Within r2SCAN+rVV10//rev-vdW-DF2, the reaction Ru(PhEt)(chd)* → Ru(chd)* + PhEt* on Ru(0001) precovered with 1.3 PhEt per nm² (1.59 nm² cell, PhEt: ethylbenzene, chd: 1,3-cyclohexadiene) (remark: the same calculation in rev-vdW-DF2 missed its lab check on clean surfaces' barriers; the clean surface's value is doubtful; the saddle is mainly another motion than the bond's breaking) is found to have a ΔETS relative to the clean surface (gas-phase reference for both) of 0.48 eV. Within optB88-vdW//rev-vdW-DF2, the reaction Mo((CH3)3CN)2(N(CH3)2)2* + O* → Mo((CH3)3CN)2(CH3NCH2)(N(CH3)2)* + OH* on Mo(110) precovered with 9.1 O per nm² (lateral cell area: 1.75 nm²) (remark: the same calculation in rev-vdW-DF2 missed its lab check on clean surfaces' barriers; the clean surface's cell may differ in width) is found to have a ΔETS relative to the clean surface (gas-phase reference for both) of 2.07 eV.